DFT results

We ran r2SCAN on PBEsol geometries on Ge randomly substituted for Al in cubic Al3Sc (Pm-3m, no. 221) (8% of Al sites, equivalent to 5.8 per 100 total lattice sites) and found that its density of states at the Fermi level is 0.33 states/(eV atom).
When disorder due to antisite defects in cubic RuAl (Pm-3m, no. 221) (long-range order parameter S = 0.75 (S = 1 fully ordered, S = 0 fully random), ferromagnetic starting moments) is calculated with GGA-PBEsol, the density of states at the Fermi level is 0.53 states/(eV atom) and the energy above the perfect crystal is 0.127 eV/atom.
When Ge randomly substituted for Ru in hexagonal Ru (P63/mmc, no. 194) (N_defects/N_sites = 12.0/100) is calculated with r2SCAN on PBEsol geometries, the density of states at the Fermi level is 0.81 states/(eV atom).
We ran GGA-PBEsol on Zr randomly substituted for Al in cubic Al (Fm-3m, no. 225) (N_defects/N_sites = 2.9/100) and found that its density of states at the Fermi level is 0.42 states/(eV atom).